film of MoSi2(001) on NdCd(110)
functional: r²SCAN+rVV10
work of separation W_sep: 2.94 J m-2
shortest nearest-neighbor distance across the interface: 2.73 angstrom
work function difference (film minus the substrate): 1.10 eV

film of ZrS2(0001) on Bi2GeTe4(0001)
functional: r²SCAN+rVV10
work of separation W_sep: 0.24 J m-2
shortest nearest-neighbor distance across the interface: 3.53 angstrom
interface dipole: 0.27 eV

Au5Sn on Ge(111)
functional: r²SCAN with HSE06 band edges
remark: this method failed its lab check
Ec − EF at the interface: 0.69 eV
EF − Ev at the interface: -0.03 eV

AlN(000-1) with a WIr overlayer
functional: r²SCAN with HSE06 band edges
remark: this method failed its lab check
Ec − EF at the interface: 3.00 eV
EF − Ev at the interface: 2.60 eV

MoSe2/SnSb2Te4 van der Waals heterostructure
functional: HSE06 with r²SCAN's spin-orbit shift
theoretical band gap of the bottom layer: 0.585 eV
theoretical band gap of the top layer: 1.795 eV

4H-SiC(0001) covered by SiO2, with copper in an interstitial site at the interface, areal density 1.74 × 10¹⁴ cm⁻²
functional: HSE06
remark: an idealized interface; this method failed its lab check
segregation energy from bulk 4H-SiC: -3.27 eV

C(001) (diamond type)/Au(111) interface
functional: r²SCAN+rVV10
remark: this method failed its lab check
work of separation W_sep: 2.31 J m-2
adhesion work (no more than twice the surface energy of the metal): 2.31 J m-2
contact angle: 27 °
experiment: Au on C (diamond): work of adhesion 0.12 J/m² (liquid metal, contact angle)

Fm-3m Pt(100) on I-4 ZnGa2Te4(100)
functional: r²SCAN+rVV10
remark: this method failed a lab check: work of separation
work of separation W_sep: 2.61 J m-2